First-principles data

Compound & Symmetry & Case & Method & Density of states N(E) averaged over approximately EF ± 0.2 eV [states/eV per atom] & Spin polarization around the Fermi energy [%] & Largest local spin magnetic moment μ_spin [Bohr magnetons] \\
\hline
Fe2Pt3Ni3 & Cmmm & at 20 GPa & GGA-PBE & 0.833 & -53.36 & 2.991 \\